Calculated properties

At the DFT-PBEsol level, orthorhombic Ge1 In2 Mg3 Pd2 Ru1 (Amm2) shows a longitudinal wave velocity of the polycrystalline aggregate of 4.574 km s⁻¹, a vt (polycrystal) of 2.336 km s⁻¹ and a θD from elastic constants of 300.8 K.